{"compound": "Ge4SeTe3", "space_group": "No. 6", "system": "pressure: 6 GPa", "method": "r2SCAN", "average volume per atom [Å^3/atom]": 24}
{"compound": "AsBaO3", "space_group": "No. 225", "method": "r2SCAN", "formation enthalpy [eV atom⁻¹]": -2.1}
{"compound": "Pb2ZnSnTe4", "space_group": "P4/mmm", "system": "at 1.5 GPa", "method": "LDA", "theoretical band gap Eg [eV]": 0.0}
{"compound": "TaW3", "space_group": "No. 71", "system": "(100) in-plane biaxial strain of +3%, no out-of-plane cell relaxation", "method": "PET-OMAD-S (machine-learned potential)", "E(ε) − E(0) [meV/atom]": 50.69, "direction-averaged in-plane stress σip (positive for tension) [GPa]": 15.93}